At the r2SCAN+rVV10 level, the band of the bend of GeH bonded to Si (one mode per cell) at the reacting site after the step GeH3* → GeH* + H2(g) (at two bonded surface atoms (Si-GeH3 and Si-H)) on otherwise H-covered Si(110) (1.3 nm² cell) (remark: not checked against measurements; this method's intensities are noisy on Si and Ge, and weak ones by twofold or more; the product may have lower forms) shows an absolute IR intensity A per cell (E-field perpendicular to the surface) of 1.1 km/mol.

At the r2SCAN+rVV10 level, the band of the O-H stretch of hydrogen-bonded OH bonded to Si (one mode per cell) at the reacting site before the step O-H* + O-MoCl4* → (O)2MoCl3* + HCl (earlier: MoCl5 binds at O-H and loses Cl as HCl) on amorphous SiO2 with 4.1 OH per nm² (1.5 nm² cell) (remark: not checked against measurements; one small patch, and a learned potential made the glass) shows an absolute IR intensity A per cell (E-field perpendicular to the surface) of 3.5 km/mol.